Calculated properties

LiSr3IrO6 (space group R-3c) (+0.5% biaxial strain in the (0001) plane) was studied in PBE, where its near-Fermi-level density of states (DOS, window half-width ≈ 0.4 eV) equals 0.368 states/eV per atom, its spin polarisation of the electronic states near the Fermi level equals -58.92 % and its maximum spin magnetic moment on a single atom equals 1.093 μB. PbHgSSe (space group P4/mmm) was studied in LDA, where its near-Fermi-level density of states (DOS, window half-width ≈ 0.2 eV) equals 0.317 states/eV per atom and its mean magnitude of the group velocity on the Fermi surface equals 5.759 10⁵ m/s. Within PBEsol, YLuO₃ (space group P3m1, trigonal) is found to have a volume of 12.7 Å³ per atom. RuCoIr (space group I4mm, tetragonal) was studied in PET-OMat-S (machine-learned potential), where its arithmetic mean of the Voigt and Reuss shear moduli equals 170.2 GPa, its isotropic Young's modulus in the Voigt–Reuss–Hill (VRH) scheme equals 415.1 GPa, its elastic modulus C11 equals 504.6 GPa, its elastic modulus C12 equals 63.74 GPa, its elastic modulus C13 equals 171.6 GPa and its elastic modulus C33 equals 396.6 GPa.